Calculated properties

Calculations on a Si atom (in SiH3; bonded to 3 H, and to O of the surface) of the adsorbed product of the step O-H* + SiH3(NiPr2) → O-SiH3* + HNiPr2 on GaAs(110) with one OH adsorbed at each top-layer Ga site and one H at each top-layer As site (surface concentration Γ = 0.74 nm⁻²) with PBEsol ΔSCF on r²SCAN+rVV10 geometries (remark: its lab check passed, but had no case like this; the surface is metastable, as it has a lower form; the product may have lower forms) yield a Si 2p3/2 core-level binding energy (CLBE, from the surface's pre-adsorption vacuum level, aligned to one measured peak) of 105.71 eV. With PBEsol ΔSCF on r²SCAN+rVV10 geometries, we obtain for a Si atom (bonded to 2 Cl, and to O of the surface) of intact adsorbed SiCl2 on hydroxylated (-111) surface of monoclinic HfO2 with 2.3 terminal and 2.3 bridging OH groups per nm² (surface concentration Γ = 0.76 nm⁻²) (remark: its lab check passed, but had no case like this; at best metastable, as a reacted form is lower) a Si 2p3/2 core-level binding energy (CLBE, from the surface's pre-adsorption vacuum level, aligned to one measured peak) of 106.64 eV. With PBEsol ΔSCF on r²SCAN+rVV10 geometries, we obtain for a Si atom (bonded to C and 3 Cl, and to O of the surface) of intact adsorbed Si(nPr)Cl3 on hydroxylated anatase TiO2(001) surface (4.7 terminal OH/nm²) (surface concentration Γ = 0.78 nm⁻²) (remark: its lab check passed, but had no case like this; the real surface's full reconstruction is left out) a Si 2p3/2 core-level binding energy (CLBE, from the surface's pre-adsorption vacuum level, aligned to one measured peak) of 107.64 eV. Calculations on a surface Si atom (bonded to 6 Ni, and to Hf of the adsorbate; 1.4 Å below the adsorbate-free surface's top heavy atom) beside reacted HfI4 (split into HfI2 (on Ni and Si), I (on Ni) and I (on Si)) on clean NiSi(010) slab (Miller indices referred to the Pnma cell with b shortest) (surface concentration Γ = 0.89 nm⁻²) with RPBE ΔSCF on r²SCAN+rVV10 geometries (remark: its lab check passed, but had no case like this; the thin slab distorts; the surface is metastable, as it has a lower form; other products may be lower) yield an E_B(Si 2p3/2) (E_F = 0, calibrated to one experimental line) of 99.61 eV and a Si 2p3/2 BE shift from the substrate signal of -0.07 eV. Calculations on a surface Si atom (bonded to H, Si and 2 Ge; 1.6 Å below the adsorbate-free surface's top heavy atom) beside reacted SiHMe3 (split into C3H10OSi (with OH from the slab, with no bond to the surface) and H (on Si)) on Si0.5Ge0.5(100) with Si–OH and Ge–H on every dimer, alternating sides along the dimer row (surface concentration Γ = 0.82 nm⁻²) with r²SCAN ΔSCF on r²SCAN+rVV10 geometries (remark: its lab check passed, but had no case like this; one random arrangement of the alloy; other products may be lower) yield a Si 2p3/2 core-level binding energy (CLBE, from the surface's pre-adsorption vacuum level, aligned to one measured peak) of 103.80 eV, a Si 2p3/2 BE shift from the substrate signal of 0.16 eV, a ΔBE_initial(Si 2p3/2) vs. substrate peak of -0.06 eV and a final-state (screening) contribution to the Si 2p3/2 binding energy shift from the substrate line of 0.22 eV. Calculations on a Si atom (bonded to 2 H and 2 I, and to O of the surface) of intact adsorbed SiH2I2 on bare MgO(100) (coverage 0.71 per nm²) with HSE06 ΔSCF on r²SCAN+rVV10 geometries (remark: its lab check passed, but had no case like this) yield a Si 2p3/2 core-level binding energy (CLBE, from the surface's pre-adsorption vacuum level, aligned to one measured peak) of 106.13 eV. With PBEsol ΔSCF on r²SCAN+rVV10 geometries, we obtain for a Si atom (in Cl3Si; bonded to 3 Cl, and to In of the surface) of the adsorbed product of the step Si2Cl6 → SiCl3* + SiCl3* (SiCl3 = trichlorosilyl) on pristine InP (110) facet (surface concentration Γ = 0.68 nm⁻²) (remark: its lab check passed, but had no case like this; the product may have lower forms) a Si 2p3/2 core-level binding energy (CLBE, from the surface's pre-adsorption vacuum level, aligned to one measured peak) of 106.83 eV. Calculations on a Si atom (bonded to 3 O and C) of intact adsorbed (3-aminopropyl)triethoxysilane on H/Ru(0001) (1 ML, fcc hollow) (surface concentration Γ = 0.63 nm⁻²) with PBEsol ΔSCF on r²SCAN+rVV10 geometries (remark: its lab check passed, but had no case like this; at best metastable, as a reacted form is lower; the hole is probably overscreened in this small cell) yield an E_B(Si 2p3/2) (E_F = 0, calibrated to one experimental line) of 101.78 eV.